DFT results

| Crystal | Space group | System | Theory | Remark | VBM depth below vacuum [eV] |
|---|---|---|---|---|---|
| (100)-oriented Li2InSbSe4 surface | No. 119 | 11.1 Å film | DFT (LDA) | - | 4.91 |
| (11-20)-oriented Rb2YScS4 surface | No. 164 | 5.9 Å film | r²SCAN+D3(BJ)-ATM | - | 4.28 |
| Cs4RuO4 | I4/m | (100) surface, 12.8 Å film | DFT (PBEsol) | not the ground state | 1.43 |
| Sr2TeBr2 | No. 166 | atomically thin sheet, 2 layers | rVV10 | - | 5.91 |
| (100)-oriented CuIn2AsTe2 surface | No. 119 | 4.4 Å film | DFT (r2SCAN) | - | 4.50 |
| ZrOTe | No. 129 | atomically thin sheet, 1 layer | HSE06+D3 | - | 5.66 |
| (010)-oriented double perovskite La2NiPtO6 surface | - | 11.3 Å film | DFT (PBEsol) | - | 5.03 |
| RbAuSe | Cmcm | (100) surface, 10.1 Å film | hybrid DFT (HSE06) | - | 4.68 |